Calculated properties

Formula; Case; Functional; Remark; ¹⁷O quadrupole coupling C_Q (eQV_zz/h) [MHz]
amorphous InGaZnO₄ (a-InGaZnO₄); "O atom (bonded to 2 Ga and 1 Zn; 3.77 Å from the defect) at interstitial H (charge +1; as a hydroxyl; nearest metals In at 2.6 Å, In at 2.7 Å, Ga at 3.0 Å, Ga at 3.0 Å and Zn at 3.4 Å)"; HSE06 on r2SCAN geometries; "such values missed their lab check; a learned potential made the glass"; 4.59